Ge2TeSe (space group Pm) by HSE06+SOC → undoped Seebeck coefficient (300 K) 43 μV/K, undoped Seebeck coefficient (600 K) 43 μV/K, undoped Seebeck coefficient (900 K) 56 μV/K
triclinic CsGeS$_{5}$Ta (space group P$\bar{1}$, No. 2), p-type transport by r2SCAN+SOC (remark: The undoped crystal's own electrons and holes change the coefficient by 10 μV/K or more up to 10¹⁸ per cm³ at 900 K, and the second set's often at heavier doping and lower temperature too. Those values hang on the gap, and on giving electrons and holes the same relaxation time. r2SCAN usually makes a gap too narrow. HSE06 gives these bands a gap of 1.70 eV) → highest power factor over relaxation time (300 K) 10 ×10¹⁰ W/(m K² s), highest power factor over relaxation time (600 K) 18 ×10¹⁰ W/(m K² s), highest power factor over relaxation time (900 K) 22 ×10¹⁰ W/(m K² s)
Cs$_{3}$HO$_{8}$Se$_{2}$ phase III, p-type transport by HSE06+SOC (remark: The holes are so heavy that they may hop rather than move in bands, which the calculation assumes) → highest power factor over relaxation time (300 K) 7.2 ×10¹⁰ W/(m K² s), highest power factor over relaxation time (600 K) 7.0 ×10¹⁰ W/(m K² s), highest power factor over relaxation time (900 K) 6.4 ×10¹⁰ W/(m K² s)
Ba3HfS5 (space group I4/mcm) by r2SCAN+rVV10 (remark: has imaginary modes; without LO-TO splitting) → highest zone-center phonon frequency 423 cm⁻¹
ZnTa2O6 (space group Pbcn) by r2SCAN → electronic permittivity 5.05, ionic permittivity 35.4, refractive index 2.25, birefringence 0.065, reflectance below the gap 0.148, electronic polarisability 14.0 Å³ per formula unit
orthorhombic CaCuSSe$_{2}$Y (space group Cmcm, No. 63), p-type transport by r2SCAN+SOC → Seebeck coefficient at 600 K (doping 1e+18 per cm³) 635 μV/K, Seebeck coefficient at 600 K (doping 1e+19 per cm³) 439 μV/K, Seebeck coefficient at 600 K (doping 1e+20 per cm³) 253 μV/K, Seebeck coefficient at 600 K (doping 1e+21 per cm³) 110 μV/K
monoclinic HfMg$_{2}$O$_{4}$ (space group C2/m, No. 12) by r2SCAN → nearest neighbours (Mg–O) 1.96 Å, nearest neighbours (Hf–O) 2.06 Å
monoclinic Ag$_{2}$Se$_{3}$Si (space group P2$_{1}$/c, No. 14), p-type transport by HSE06+SOC → Seebeck coefficient at 900 K (doping 1e+18 per cm³) 735 μV/K, Seebeck coefficient at 900 K (doping 1e+19 per cm³) 537 μV/K, Seebeck coefficient at 900 K (doping 1e+20 per cm³) 339 μV/K, Seebeck coefficient at 900 K (doping 1e+21 per cm³) 148 μV/K
tetragonal Br$_{4}$OW (space group I4, No. 79), temp. 300 K by r2SCAN+rVV10 → lattice thermal conductivity 2.6 W/(m K), isotopically pure lattice thermal conductivity 2.6 W/(m K), lattice thermal conductivity in 100 nm grains 2.1 W/(m K), lattice thermal diffusivity 1.8 mm²/s, isochoric heat capacity 1.44 MJ/(m³ K), heat capacity weighted anharmonic linewidth percent of frequency 2.1
AgCu2SiF8 (space group P-1) by r2SCAN → mean phonon frequency (Ag) 74 cm-1, mean phonon frequency (Cu) 154 cm-1, mean phonon frequency (Si) 548 cm-1, mean phonon frequency (F) 323 cm-1
CaMg2CrN4 (space group Pmn21), holes by r2SCAN+SOC → highest power factor over relaxation time (300 K) 17 ×10¹⁰ W/(m K² s), highest power factor over relaxation time (600 K) 32 ×10¹⁰ W/(m K² s), highest power factor over relaxation time (900 K) 36 ×10¹⁰ W/(m K² s)
InTeBr (space group P21/c), holes by HSE06+SOC → Seebeck coefficient at 300 K (doping 1e+18 per cm³) 452 μV/K, Seebeck coefficient at 300 K (doping 1e+19 per cm³) 260 μV/K, Seebeck coefficient at 300 K (doping 1e+20 per cm³) 104 μV/K, Seebeck coefficient at 300 K (doping 1e+21 per cm³) 36 μV/K
Sr2AgBiO6 (space group P21/c) by r2SCAN (remark: without LO-TO splitting) → highest zone-center phonon frequency 631 cm⁻¹
tetragonal GaN$_{4}$PZn$_{2}$ (space group I$\bar{4}$, No. 82) by HSE06 → electronic permittivity 4.85, refractive index 2.20, birefringence 0.009, reflectance below the gap 0.141, electronic polarisability 11.4 Å³ per formula unit
orthorhombic O$_{4}$SrY$_{2}$ (space group Cmcm, No. 63), temp. 600 K by r2SCAN → median free path (heat carriers) 11 nm, median speed (heat carriers) 3.2 km/s, median lifetime (heat carriers) 3.0 ps
orthorhombic La$_{2}$OTe$_{2}$ (space group Ibam, No. 72) by r2SCAN+SOC (remark: The undoped crystal's own electrons and holes change the coefficient by 10 μV/K or more up to 10¹⁸ per cm³ at 600 K and up to 10¹⁹ at 900 K, and the second set's often at heavier doping and lower temperature too. Those values, of which some even have their sign reversed, hang on the gap, and on giving electrons and holes the same relaxation time. r2SCAN usually makes a gap too narrow. HSE06 gives these bands a gap of 0.59 eV) → undoped Seebeck coefficient (a, 300 K) 145 μV/K, undoped Seebeck coefficient (a, 600 K) 57 μV/K, undoped Seebeck coefficient (a, 900 K) 31 μV/K, undoped Seebeck coefficient (b, 300 K) -404 μV/K, undoped Seebeck coefficient (b, 600 K) -258 μV/K, undoped Seebeck coefficient (b, 900 K) -209 μV/K
monoclinic CaCuTe$_{3}$V (space group P2$_{1}$/m, No. 11) by r2SCAN+rVV10 → rms displacement at 298 K (Ca, a) 0.127 Å, rms displacement at 298 K (Ca, b) 0.103 Å, rms displacement at 298 K (Ca, c) 0.140 Å, rms displacement at 298 K (Cu, a) 0.148 Å, rms displacement at 298 K (Cu, b) 0.155 Å, rms displacement at 298 K (Cu, c) 0.136 Å
trigonal CaO$_{3}$Sr$_{2}$ (space group P$\bar{3}$m1, No. 164) by r2SCAN → rms displacement along one axis (O, 0 K) 6.0 pm, rms displacement along one axis (O, 300 K) 8.4 pm, rms displacement along one axis (Ca, 0 K) 4.7 pm, rms displacement along one axis (Ca, 300 K) 7.9 pm, rms displacement along one axis (Sr, 0 K) 3.8 pm, rms displacement along one axis (Sr, 300 K) 7.4 pm
hexagonal ErInPd (space group P$\bar{6}$2m, No. 189) by r2SCAN → highest phonon energy 24 meV
monoclinic Ag(C$_{4}$H$_{4}$N$_{2}$)(NO$_{2}$) (space group C2/c, No. 15), p-type transport by HSE06+SOC → Seebeck coefficient at 600 K (doping 1e+18 per cm³) 722 μV/K, Seebeck coefficient at 600 K (doping 1e+19 per cm³) 524 μV/K, Seebeck coefficient at 600 K (doping 1e+20 per cm³) 326 μV/K, Seebeck coefficient at 600 K (doping 1e+21 per cm³) 139 μV/K
β-brass (CuZn) (space group Pm$\bar{3}$m, No. 221) by r2SCAN → highest phonon energy 29 meV
VSbO4 (space group Pnna) by HSE06 → electronic permittivity 5.77, refractive index 2.40, birefringence 0.165, reflectance below the gap 0.170, electronic polarisability 11.0 Å³ per formula unit
beta-O$_{3}$Te by r2SCAN → isochoric specific heat at 298 K 0.403 J/(g K)
tetragonal P$_{2}$Pd$_{2}$Sr (space group I4/mmm, No. 139) by r2SCAN → formation energy -0.91 eV per atom